SrCa3Mg4Si8O24 (P2) / r2SCAN / bulk elastic modulus: 118 GPa
antiferroelectric PbZrO₃ / HSE06 / εs: 113.7; vs experiment: static permittivity 80 (ceramic, 298 K)
Sb₂F₇ (P2₁/m) / r2SCAN+rVV10 / volumetric mass density: 4.70 g/cm³ / E_hull (compound itself excluded from the hull): -11 meV per atom / E_coh per atom: 3.83 eV atom⁻¹
LiBeAs (P4/nmm) / r2SCAN / formation energy per atom: -0.58 eV atom⁻¹
Y₄AlN₃ (P6₃/mmc) / r2SCAN / volumetric mass density: 5.05 g/cm³ / E_hull (compound itself excluded from the hull): 86 meV per atom / E_coh per atom: 5.82 eV atom⁻¹ / electronic DOS g(EF): 0.25 per eV per atom
La₂Pd₄Cu₃ (Cmce), (041) surface / the study of adsorption in HSE06+D4 (starting from r2SCAN's structures) / ΔE_ads of H (HSE06-D4): -0.75 eV / E_ads of CO (HSE06+D4): -1.57 eV / hydrogen adsorption energy minus CO adsorption energy from HSE06 with the D4 dispersion correction: 0.81 eV
Li₄Hf₃S₈ (R3̄m) / r2SCAN+rVV10 / bulk elastic modulus: 55 GPa
MgCdTeS (R3m) / r2SCAN+rVV10 / magnetization M: 0.00 μB/atom